Formula, Space group, Functional, Remark, Result
cubic Cu3Au(111) covered by tetragonal CoSn2(110), -, r2SCAN+rVV10, -, work of separation 2.20 J/m²; shortest distance across 2.63 Å; contact potential -0.329 eV
tetragonal MoSi2(101) covered by η′-Cu6Sn5(110), -, r2SCAN+rVV10, -, work of separation 2.18 J/m²; shortest distance across 2.19 Å; contact potential -0.610 eV
cubic HfW2(100) covered by tetragonal NbPd3(001), -, r2SCAN+rVV10, -, work of separation 5.51 J/m²; shortest distance across 2.61 Å; contact potential 0.604 eV
tetragonal Ti5Te4(110) covered by hexagonal Pd2Si(11-21), -, r2SCAN+rVV10, -, work of separation 1.34 J/m²; shortest distance across 2.50 Å; contact potential 1.31 eV
HfTa3Si2, "Fmm2, #42", "r2SCAN, for its lowest face", -, surface energy 2.54 J/m²; work function 3.92 eV
L12 HfIr3(110) covered by β-W(110), -, r2SCAN+rVV10, -, work of separation 6.32 J/m²; shortest distance across 2.53 Å; contact potential -0.0557 eV
YSc3O6, "Ia-3, #206", PBEsol, -, density 4.27 g/cm³; energy above competing phases 31 meV/atom
double-layer Na2Hf(OH)6, -, r2SCAN+rVV10, -, work of separation 0.449 J/m²; shear stiffness 53.5 GPa/nm; gap between the layers' outermost nuclei 0.483 Å
R-3 BiI3(0001) on R-3m Sb2Te3(0001), -, r2SCAN+rVV10, -, work of separation 0.250 J/m²; shortest distance across 4.07 Å; interface dipole -0.0319 eV
rock-salt MgO(100) covered by cubic BaZrO3(100), -, r2SCAN+rVV10, -, work of separation 2.07 J/m²; shortest distance across 2.18 Å; interface dipole -0.138 eV
1L BiOBr in contact with PtTe2, -, r2SCAN+rVV10, -, unrelaxed work of separation 0.220 J/m²; spacing 3.52 Å; work function of the contact 4.39 eV; change of vacuum level on adding the sheet 0.205 eV
tetragonal BaHI(001) covered by hexagonal HfB2(10-11), -, r2SCAN+rVV10, this method failed a lab check: work of separation, work of separation 0.390 J/m²